Calculated properties

With harmonic transition-state theory on optB88-vdW//rev-vdW-DF2, we obtain for CH3OH* → CH2OH* + H* on Ru(0001) already carrying 11.8 × 10¹⁴ F adatoms/cm² (lateral cell area: 1.02 nm²) (remark: the same calculation in rev-vdW-DF2 missed its lab check on clean surfaces' barriers; the barrier may be too high, as the path starts above the reactants' lowest state) a log10 of the forward rate constant in s⁻¹ (200 °C) of -3.2, a log10 of the forward rate constant in s⁻¹ (300 °C) of -0.5 and a log10 of the forward rate constant in s⁻¹ (400 °C) of 1.4.
Calculations on the H-decorated V_O near the interface between SiO2 and GaN(1-100) (0.7 angstroms inside the SiO2 (amorphous) from interface 1) with HISS (remark: one site in one model; not checked against measurements) yield a passivation reaction energy (negative if exothermic) exchanging atoms with H2 molecules (Fermi level at mid-gap of GaN) of -0.93 eV.
With r²SCAN ΔSCF on r²SCAN+rVV10 geometries, we obtain for an O atom (in C10H24N3O3W; bonded to H and O; accepting 2 H bonds from O, donating an H bond to O) of the adsorbed product of the step O-W(NtBu)2(NMe2)* + O3 → O-W(NtBu)2(NMeCH2-OOOH)* (earlier: W(NtBu)2(NMe2)2 binds at O-H and loses NMe2 as HNMe2) on (101) face of alpha-cristobalite SiO2 carrying 4.9 hydroxyls per square nanometre as single silanols (adsorbed at a surface density of 0.61 × 10¹⁴ per cm²) (remark: not checked against measurements; the product may have lower forms) an initial-state part of the O 1s shift (relative to O bonded to O in gaseous O3) of -0.71 eV.
Calculations on an H atom (of a hydroxyl; nearest O at 0.986 and 1.82 Å; its O has In at 2.17 Å (which has 6 O), In at 2.23 Å (5 O)) at interstitial H (charge -1; as a hydroxyl; nearest metals In at 2.7 Å, In at 2.7 Å, In at 2.7 Å, In at 2.8 Å and Ga at 3.1 Å) in amorphous In-Ga-Zn-O (In:Ga:Zn = 3:1:1) with LAK on r²SCAN geometries (remark: such values missed their lab check, which had only other elements; a learned potential made the glass; metals trap two of the electrons, and in HSE06 such forms are almost never as stable as charge +1; includes a lasting rearrangement of the glass) yield a quadrupole coupling C_Q of ²H of 0.227 MHz and a field-gradient asymmetry η of 0.09.
With r²SCAN+rVV10, we obtain for the band of the bend of OH bonded to three Al (the highest in wavenumber of 4 such; 2 modes per cell) at the reacting site after the step O-H* + SiMe3(NMe2) → O-SiMe3* + HNMe2 on hydroxylated (1-102) face of α-Al2O3 with 4.1 singly coordinated and 4.1 multiply coordinated OH groups per nm² (A_cell = 1.2 nm²) (remark: not checked against measurements; the product may have lower forms) an infrared intensity (per cell, field normal to the surface) of 5.3 km/mol.
Calculations on a lone Mg adatom at a B-type step edge on the Mg(0001) surface with transition-state theory on RPBE with r²SCAN+rVV10's prefactor (remark: the same calculation in r2SCAN+rVV10 missed its lab check on barriers; only a scale, as the barrier is under 3 kT) yield a rate per path of hopping on the terrace (25 °C) of 9.7e+11 s⁻¹, a rate per path of hopping on the terrace (100 °C) of 1.1e+12 s⁻¹, a rate per path of hopping on the terrace (250 °C) of 1.2e+12 s⁻¹ and a rate per path of hopping on the terrace (400 °C) of 1.3e+12 s⁻¹.
Calculations on an O atom (bonded to 1 In and 2 Ga; 3.01 Å from the defect) at an O vacancy holding one H (charge +1; as H on metal; the missing O was bonded to 2 Ga; nearest metals Ga at 1.8 Å, Ga at 2.4 Å, Zn at 2.7 Å, Ga at 2.9 Å and Zn at 3.0 Å) in amorphous In-Ga-Zn-O (In:Ga:Zn = 1:4:1) with r2SCAN (remark: not checked against measurements; a learned potential made the glass; without the cell's charged background, about 0.2 eV higher per unit of positive charge; with the core hole its sign may differ) yield an initial-state O 1s binding-energy shift (relative to its element's mean in the defect-free film) of -0.13 eV and an initial-state O 1s binding-energy shift (relative to the same atom without the defect) of 0.03 eV.
Calculations on one H2O molecule in GeSe2 in the amorphous state (TS geometry at one supercell's bottleneck, centred 2.47 Å from the nearest atom of the empty host, with a closest H–Se contact of 2.38 Å) with r²SCAN+rVV10 (remark: a learned potential made the glass; bonds of the glass change; a lower path may be missing; the top is approximate, as no saddle converged) yield a harmonic wavenumber of the guest with the glass held still (7th highest mode) of 190 cm-1 and a harmonic wavenumber of the guest with the glass held still (8th highest mode) of 140 cm-1.
Calculations on the gas-phase protolysis TaBr2I3 + HI → TaBrI4 + HBr with PBE0-D3(BJ)//ωB97X-D3(BJ) (remark: the same calculation in ωB97M-V missed its lab check on transition metals' reaction enthalpies) yield a reaction enthalpy at 298 K of 11.7 kJ/mol.
Calculations on hydrolysis of the Si–O bond in the SiO2 cluster model SiF3-OSiH3 by H2O in aqueous solution (associative reaction in pure water with 2 more waters included explicitly) with r²SCAN-D4/SMD//B3LYP-D4 (remark: this method missed its lab check; the change with temperature is unreliable) yield a log10 of the Eyring rate per bond in s⁻¹ (80 °C, in pure water) of 7.4 and a log10 of the Eyring rate per bond in s⁻¹ (160 °C, in pure water) of 6.9.
With r²SCAN ΔSCF, we obtain for an O atom (neighbours In at 2.05 Å (which has 5 O), In at 2.07 Å (5 O), In at 2.09 Å (6 O)) in In2O3 in the amorphous state (quenched, defect-free, sample ID 6) (remark: not checked against measurements; a learned potential made the glass) a core-level O 1s binding-energy shift (relative to its element's mean in the defect-free film) of -0.40 eV.
Calculations on the etch step *AsH2 + *AsH → *As + AsH3(g) (AsH3 forming from AsH2 and a neighbouring AsH; once the site has reacted with 3 HCl) on pristine GaAs(110) (1.35 nm² slab model) with rev-vdW-DF2//r²SCAN+rVV10 (remark: not checked against measurements; the initial surface may have a lower form; the product's form varies between like surfaces) yield a reaction energy (to the separated products) of 1.52 eV and a reaction energy (to the adsorbed products, before desorption) of 0.89 eV.
With r²SCAN ΔSCF, we obtain for a Zn atom (neighbours O at 1.99, 2.01 and 2.07 Å; H at 1.66 Å; nearest metal Zn at 2.88 Å; 1.66 Å from the defect) at interstitial H (charge -1; as H on metal; nearest metals Zn at 1.7 Å, Zn at 1.7 Å, Zn at 2.6 Å, Zn at 2.7 Å and Zn at 3.0 Å) in amorphous In-Ga-Zn oxide (In:Ga:Zn = 2:1:3) (remark: not checked against measurements; a learned potential made the glass; usually not the lowest form at this charge; includes a lasting rearrangement of the glass; without the cell's charged background, about 0.2 eV higher per unit of positive charge) a core-level Zn 2p binding-energy shift (relative to its element's mean in the defect-free film) of 0.16 eV.
With DD-r²SCAN, we obtain for N on O's site next to a vacancy of O in beta-Ga2O3 (C2/m) (on the O site with 4 Ga neighbours at a mean 2.01 Å and the O site with 3 Ga neighbours at a mean 1.87 Å, net spin 1 μB at charge +2 and 0 μB at charge +1, in a metastable form at charge +1) (remark: the host also self-traps holes; such values missed their lab check) a vertical emission energy if radiative (hole capture at charge +1) of 1.96 eV and a vertical photoionization energy (hole release from charge +2) of 4.30 eV.
Calculations on an Ag interstitial defect (Ag_i) in rhombohedral BaTiO3 with r²SCAN with HSE06 band edges (remark: a further charge may be stable; a lower state may be missing) yield a highest stable charge of 3 e and a lowest stable charge of 0.00 e.
Calculations on the reaction RhH(CO)4* → Rh(CO)4* + H* on Rh(111) precovered with 7.9 O per nm² (1.01 nm² cell) with rev-vdW-DF2 (remark: this method missed its lab check on clean surfaces' barriers; the layer rearranges into a higher form than its reference, and a lower one may exist; the search may have missed a lower arrangement of the layer; the saddle is mainly another motion than the bond's breaking) yield an energy of the transition state relative to the gas-phase reactant of -1.56 eV.
With LAK on r²SCAN geometries, we obtain for a Zn atom (bonded to 5 O; 3.18 Å from the defect) at an O vacancy (charge +2; the missing O was bonded to 2 In and 2 Zn; nearest metals Zn at 2.3 Å, Zn at 2.3 Å, In at 2.7 Å, In at 3.0 Å and Zn at 3.0 Å) in amorphous In-Zn mixed oxide with a molar In-to-Zn ratio of 1:2 (remark: such values missed their lab check; a learned potential made the glass) a quadrupole coupling C_Q of ⁶⁷Zn of 19.1 MHz.
Calculations on an In atom (with a share of the trapped electrons; neighbours O at 2.18, 2.22 and 2.24 Å; H at 2.45 Å; nearest metal Zn at 2.98 Å; 1.72 Å from the defect) at an O vacancy holding one H (charge -1; as H on metal; the missing O was bonded to 2 In and 1 Zn; nearest metals In at 1.7 Å, Zn at 1.8 Å, In at 2.6 Å, Zn at 2.8 Å and In at 3.0 Å) in amorphous In-Zn mixed oxide with a molar In-to-Zn ratio of 1:5 with LAK ΔSCF on r²SCAN geometries (remark: not checked against measurements; a learned potential made the glass; it may ionize in a larger cell; metals trap two of the electrons, and in HSE06 such forms are almost never as stable as charge +1; without the cell's charged background, about 0.2 eV higher per unit of positive charge) yield a core-level In 3d binding-energy shift (relative to its element's mean in the defect-free film) of -0.50 eV.
Calculations on an In atom (neighbours O at 2.11, 2.12, 2.15 and 2.15 Å; H at 1.88 Å; nearest metal In at 3.19 Å; 1.88 Å from the defect) at interstitial H (charge -1; as H on metal; nearest metals In at 1.9 Å, In at 2.0 Å, In at 2.6 Å, In at 3.2 Å and In at 3.5 Å) in amorphous In-Zn mixed oxide with a molar In-to-Zn ratio of 1:1 with HSE06 on r²SCAN geometries (remark: such values missed their lab check, which had only other elements; a learned potential made the glass; usually not the lowest form at this charge) yield a quadrupole coupling C_Q of ¹¹⁵In of 194 MHz and a field-gradient asymmetry η of 0.11.
Calculations on Re on C's site in 3C-SiC (F-43m) (charge +1, 2 unpaired electrons, Re relaxed off the site, no free-carrier scattering, 1e20 defects/cm³) with PBEsol (partly with r²SCAN force constants) + T-matrix and Boltzmann transport (remark: the same calculation in r2SCAN missed its lab check on dopants that give free carriers; leaves out scattering by the defect's spin or reorientation; from a small supercell, whose images affect the defect strongly) yield a lattice thermal conductivity at 300 K (with only the defect's mass change) of 155 W/(m K).
Calculations on the reaction CH3OH* → CH2OH* + H* on Ir(111) precovered with 7.8 Cl per nm² (1.03 nm² cell) with harmonic transition-state theory on rev-vdW-DF2 (remark: this method missed its lab check on clean surfaces' barriers; the layer rearranges into a higher form than its reference, and a lower one may exist; the barrier may be too high, as the path starts above the reactants' lowest state; the search may have missed a lower arrangement of the layer) yield a log10 of the forward rate constant in s⁻¹ (200 °C) of 3.0, a log10 of the forward rate constant in s⁻¹ (300 °C) of 4.8, a log10 of the forward rate constant in s⁻¹ (400 °C) of 6.1 and a log10 of the backward rate constant in s⁻¹ (300 °C, per site at unit coverages) of 9.2.
With rev-vdW-DF2, we obtain for CH3CH2CH3 adsorbed on Al/Cu-terminated η2-CuAl(001) (axes b < c < a) a zero-point energy change on adsorption of 0 eV, a net Bader charge on the adsorbate of -0.07 e, a work function change on adsorption (one adsorbate per 1.23 nm²) of -0.14 eV and a highest harmonic wavenumber of the adsorbate of 2996 cm-1.
Calculations on a C–Ca defect pair (C_O–Ca_Zr) in monoclinic ZrO2 (P21/c, no. 14) (charge -1, spin 1/2, on the O site with 3 Zr at a mean 2.09 Å, about C1 symmetry, nucleus: Ca with 6 O at 2.21 to 2.42 Å, part of the defect, 2.99 Å from the atom with the most spin) with HSE06 (remark: the isotropic part lacks core polarization) yield a principal ⁴³Ca hyperfine value (smallest in size) of 0.50 MHz, a principal ⁴³Ca hyperfine value (middle in size) of 0.69 MHz and a principal ⁴³Ca hyperfine value (largest in size) of 0.75 MHz.
Calculations on NH2 at the β-Si3N4(0001) surface with Cl and NH densities of 6.0 and 6.0 per nm² (coverage 0.67 per nm², reacted: its N on 1 Si, Cl came loose from the slab, and in the surface 1 Si-Cl bond opened) with ωB97M-V//r²SCAN+rVV10 (remark: not checked against measurements; other products may be lower) yield a reactive adsorption energy from the gas (negative if exothermic) of -0.74 eV.
Calculations on Sr-substituted Pbca Hf0.5Zr0.5O2 (antipolar orthorhombic), Sr/(all cations) = 3.12%, compensating O vacancy site fraction = 1.56% (+1% biaxial strain relative to the polar phase's (001) plane, lowest-energy orientation for this phase, one Zr16Hf15SrO63 SQS cell) with r²SCAN+rVV10 yield an effective coordination number of Sr of 6.3, a mean bond length of Sr of 2.467 Å, an effective coordination number of Hf of 6.7, a mean bond length of Hf of 2.132 Å, an effective coordination number of Zr of 6.7 and a mean bond length of Zr of 2.150 Å.
Calculations on SiH3SiH2SiH2 adsorbed on Co/Si-terminated CoSi(100) precovered with 8.5 Cl per nm² (1.17 nm² cell) with r²SCAN+rVV10//rev-vdW-DF2 (remark: the same calculation in rev-vdW-DF2 missed its lab check on clean surfaces; the surface itself rearranges; the layer rearranges into a higher form than its reference, and a lower one may exist; an adsorbate has partly split; an adsorbed state may be short-lived; the clean surface was searched harder than the layer; the slab's lower magnetic state isn't used) yield a change in adsorption energy from the clean surface (positive if weaker) of 4.50 eV.
With harmonic transition-state theory on rev-vdW-DF2, we obtain for MoO2I2* → MoOI2* + O* on Mo(110) already carrying 14.3 × 10¹⁴ Zn adatoms/cm² (lateral cell area: 1.12 nm²) (remark: this method missed its lab check on clean surfaces' barriers; an adsorbed state may be short-lived; it may split as it lands; DFT didn't follow the whole path; may be too fast, as any rise to the separated fragments isn't counted) a log10 of the forward rate constant in s⁻¹ (200 °C) of -0.7, a log10 of the forward rate constant in s⁻¹ (300 °C) of 1.6 and a log10 of the forward rate constant in s⁻¹ (400 °C) of 3.2.
With HSE06 on r²SCAN geometries, we obtain for a Zn atom (bonded to 4 O; 2.98 Å from the defect) at an O vacancy holding two H (charge +2; as one H on metal and a hydroxyl; the missing O was bonded to 2 Ga and 1 Zn; nearest metals Ga at 1.8 Å, Ga at 1.9 Å, Zn at 3.2 Å, Ga at 3.4 Å and Ga at 3.5 Å) in amorphous Ga-Zn mixed oxide with a molar Ga-to-Zn ratio of 2:1 (remark: such values missed their lab check; a learned potential made the glass) a quadrupole coupling C_Q of ⁶⁷Zn of 22.0 MHz.
Calculations on Zn substituting for Al at the coincidence interface of Al-terminated θ-CuAl2(001) with TiN(001) (one impurity atom per 0.72 nm², near-coincidence match of 1:4 surface cells, in-plane rotation 0°, misfit accommodated by straining TiN 0.3% and 0.3%) with r2SCAN (remark: this method missed its lab check; an idealized interface, with no sites tried inside the TiN) yield a Rice-Wang change in the work of separation per solute atom (negative if embrittling) (solute on the TiN fracture surface) of 1.69 eV and a change in the work of separation per area (solute on the TiN fracture surface) of 0.38 J/m².
Calculations on an O atom (bonded to 3 In at 2.03 to 2.16 Å) in amorphous In-Zn mixed oxide with a molar In-to-Zn ratio of 5:1 (quenched, defect-free, sample ID 7) with r2SCAN (remark: such values missed their lab check; a learned potential made the glass) yield a quadrupole coupling C_Q of ¹⁷O of 5.17 MHz and a field-gradient asymmetry η of 0.33.
With r²SCAN+rVV10, we obtain for a Si atom (in ClH2Si; bonded to 2 H and Cl, and to O of the surface) of reacted SiH2Cl2 (split into ClH2Si (on Cu and O) and Cl (on Cu)) on clean Cu2O(111) surface (adsorbed at a surface density of 0.81 × 10¹⁴ per cm²) (remark: another termination may be more stable; the surface is metastable, as it has a lower form; includes a rearrangement of the slab; other products may be lower) a bond length Si-H of 1.47 Å, a bond length Si-Cl of 2.18 Å, a bond length Si-O (to the surface) of 1.64 Å and a height above the adsorbate-free surface's top heavy atom of 1.5 Å.
Calculations on the reaction Al-N + NH3 → Al-NH2 + H-N of one molecule with one Al-N bond in Al3O3N in the amorphous state (attack at Al with 1 O and 3 N nearest neighbors, breaking a typical 1.91 Å bond to N, which has 4 Al neighbors and bond angles of 87°, 113° and 114° with that bond) with PBE0-D3(BJ) on r²SCAN+rVV10 geometries (remark: not checked against measurements; a learned potential made the glass; other bonds change too; the search is unsure in glasses with a metal) yield an energy of the molecule beside the bond before it reacts (relative to the free gas and the empty glass) of 1.71 eV.